Simulation summary

DFT (PBEsol) predicts that Pt$_{2}$GdSi$_{2}$ (space group #139) has a net magnetic moment μ of 1.41 μ_B/atom.